Computed values

With DFT-HSE06, we obtain for K3IrH6 in Fm-3m a calculated smallest direct gap of 4.63 eV, a calculated Eg (with SOC) of 4.27 eV and a calculated minimum direct band gap with spin-orbit coupling of 4.28 eV.

With DFT-HSE06, we obtain for C4H4ON2S in P-1 a calculated smallest direct gap of 4.13 eV and a calculated Eg (with SOC) of 3.99 eV.

With DFT-HSE06, we obtain for Li2ZnPdF8 in Cmmm a calculated smallest direct gap of 3.63 eV and a calculated Eg (with SOC) of 3.43 eV.

With DFT-HSE06, we obtain for K3Mn2PaSe6 in C2/m a calculated smallest direct gap of 2.53 eV and a calculated Eg (with SOC) of 2.37 eV.

With DFT-HSE06, we obtain for RbNaBeCl4 in P21/m a calculated smallest direct gap of 6.77 eV and a calculated Eg (with SOC) of 6.76 eV.

With r²SCAN+rVV10, we obtain for Fr2KTlBr6 in Fm-3m a calculated smallest direct gap of 1.89 eV, a calculated Eg (with SOC) of 1.81 eV and a calculated minimum direct band gap with spin-orbit coupling of 1.81 eV.

Calculations on Rb3NaCe3Se8 in R-3m with DFT-HSE06 yield a calculated smallest direct gap of 1.62 eV, a calculated Eg (with SOC) of 1.47 eV and a calculated minimum direct band gap with spin-orbit coupling of 1.51 eV.

With DFT-HSE06, we obtain for Na6CaBr8 in Fm-3m a calculated smallest direct gap of 5.62 eV, a calculated Eg (with SOC) of 5.44 eV and a calculated minimum direct band gap with spin-orbit coupling of 5.44 eV.

Calculations on Ca2Ag4F9 in C2/c with DFT-HSE06 yield a calculated smallest direct gap of 0.33 eV.

With DFT-HSE06, we obtain for Ca5Cr3O13 in P1 a calculated smallest direct gap of 1.26 eV.

Calculations on SrSnSe2 in Pmc21 with DFT-HSE06 yield a calculated smallest direct gap of 0.78 eV, a calculated Eg (with SOC) of 0.66 eV and a calculated minimum direct band gap with spin-orbit coupling of 0.75 eV.

Calculations on Rb2PbNpS4 in P2/m with DFT-HSE06 yield a calculated smallest direct gap of 1.85 eV.